1. rhombohedral PtNi6 in #148: PET-OMat-S (machine-learned potential) volume 11.5 Å³/atom
2. Sr3In2Sn2 in Immm: PET-MAD-S 1.6 (machine-learned potential) formation energy from the elements -0.69 eV/atom
3. β1-Cu3Al: SCAN electronic DOS in a window of about ±0.4 eV centered on the Fermi energy 0.254 states/eV per atom
4. Rh2Ni3, (0001) film, ~10 Å thick ({111} of the parent cubic lattice), outermost Ni replaced by Pt: PBEsol+DMFT computed band-gap energy 0.00 eV
5. monoclinic Ba3Hf3As5P in #8: MS0 (remark: doubtful: it includes the strain energy of another functional's geometry) formation energy from the elements -1.12 eV/atom
6. AuCu3-type UIr3(111), slab thickness = 4.6 Å: r2SCAN+SOC work function Φ 3.97 eV
7. trigonal TaMo5(10-10) in #164, slab thickness = 15.5 Å: DFT-PBEsol work function Φ 4.14 eV
8. Ti2Co3Ni in R-3m, Hf substituting for Ti, 1 in 8: DFT-HSE06 (remark: doubtful: the cells may be in different spin or electronic states, so their differences needn't come from the stated change) electronic DOS in a window of about ±0.4 eV centered on the Fermi energy 0.514 states/eV per atom
9. tetragonal Cr8Co in #139, neutral N_i, 27-atom supercell: DFT-PBEsol maximum host-atom displacement 0.378 angstrom
10. cubic Pt4SeS3 in #221: WC electronic DOS in a window of about ±0.4 eV centered on the Fermi energy 0.496 states/eV per atom
11. CeAgCd2 in Fm-3m, (110) surface, 5.0 Å film: PET-OMat-S (machine-learned potential) specific surface energy 0.13 J/m2
12. triclinic La2PtAuGe4 in #2: DFT-r2SCAN formation energy from the elements -0.87 eV/atom